Calculated properties

[r2SCAN+rVV10 on rescaled PBEsol geometries] NTi (space group Fm-3m), [011] step on the (100) surface, 1 ML step without reconstruction, from vicinal (5 -1 1) (w_terrace = 7.4 Å), 2nd most stable step-edge termination at mid-range μ in PBEsol, CN_min = 3 (Ti), ΔN_N = −0.5 per period referenced to bulk and terraces (remark: run without spin, though a magnetic state lies lower; such dipoles came out smaller than the few measured ones): dipole moment per step-edge period μ_step (positive for a work function decrease) = -0.269 D
[GGA-PBEsol] NiAl (space group Pm-3m), step along [1-10] on the (110) surface, unreconstructed, one layer high, from the vicinal (3 3 -1) surface with terraces 8.6 Å wide, lowest-energy edge termination in PBEsol at midway chemical potentials, whose least coordinated atom is Al with 7 neighbours, with 0.5 more Al atoms per period than the crystal and its terraces would have (remark: such dipoles came out smaller than the few measured ones): dipole moment per step-edge period μ_step (positive for a work function decrease) = 0.212 D
[r2SCAN+rVV10 on rescaled PBEsol geometries] Mo (space group Im-3m), ledge along [0-11] characteristic of vicinal planes tilted towards (100) from the (211) face, obtained from the unreconstructed stepped (411) surface with single-layer steps and 4.5 Å terraces (remark: such dipoles came out smaller than the few measured ones): dipole moment per step-edge period μ_step (positive for a work function decrease) = 0.156 D
[GGA-PBEsol] Al (space group Fm-3m), step along [011] on the (100) surface, unreconstructed, one layer high, from the vicinal (11 -1 1) surface with terraces 15.6 Å wide (remark: such dipoles came out smaller than the few measured ones): dipole moment per step-edge period μ_step (positive for a work function decrease) = 0.069 D
[RPBE on rescaled PBEsol geometries] Cu (space group Fm-3m), step along [011] on the (100) surface, unreconstructed, one layer high, from the vicinal (3 -1 1) surface with terraces 3.8 Å wide (remark: rough, as it depends on the slab's thickness; such dipoles came out smaller than the few measured ones): dipole moment per step-edge period μ_step (positive for a work function decrease) = 0.031 D
[RPBE on rescaled PBEsol geometries] NiSi2, open [11-2] step on the (111) surface, fluorite structure, unreconstructed, full Si-Ni-Si trilayer termination, single-layer step on vicinal (132), terrace width 7.6 Å, second most stable edge in PBEsol at midpoint chemical potentials, lowest-coordinated edge atom 5-fold Si, 1 excess Si per period relative to bulk and terraces (remark: such dipoles came out smaller than the few measured ones): dipole moment per step-edge period μ_step (positive for a work function decrease) = -0.253 D
[r2SCAN+rVV10 on rescaled PBEsol geometries] AlRu (space group Pm-3m), [1-10] step on the (110) surface, 1 ML step without reconstruction, from vicinal (5 5 -1) (w_terrace = 14.9 Å), 2nd most stable step-edge termination at mid-range μ in PBEsol, CN_min = 7 (Ru), ΔN_Al = −0.5 per period referenced to bulk and terraces (remark: run without spin, though a magnetic state lies lower; rough, as it depends on the slab's thickness; such dipoles came out smaller than the few measured ones): dipole moment per step-edge period μ_step (positive for a work function decrease) = -0.028 D
[GGA-PBEsol] CoSi2, A-type step on the (111) surface, fluorite phase, stoichiometric monolayer step from vicinal (112), unreconstructed 8.7 Å terraces topped by an intact Si-Co-Si triple layer, edge termination ranked second in stability by PBEsol at the middle of the chemical potential range, its most undercoordinated atom Si with 5 neighbors (remark: such dipoles came out smaller than the few measured ones): dipole moment per step-edge period μ_step (positive for a work function decrease) = 0.222 D
[GGA-PBEsol] MoSi2, [3-31] step on the (110) surface, C11b structure, unreconstructed, one layer high, from the vicinal (4 3 -3) surface with terraces 7.9 Å wide (remark: such dipoles came out smaller than the few measured ones): dipole moment per step-edge period μ_step (positive for a work function decrease) = 0.064 D
[LDA on rescaled PBEsol geometries] Ru (space group P63/mmc), [0001] step on the (10-10) surface, vicinal surface: (2-1-10), unreconstructed, step height: one layer, terrace width: 4.0 Å, terrace termination: short d12, edge termination: lowest PBEsol energy, min. CN: 7 (Ru) (remark: such dipoles came out smaller than the few measured ones): dipole moment per step-edge period μ_step (positive for a work function decrease) = 0.195 D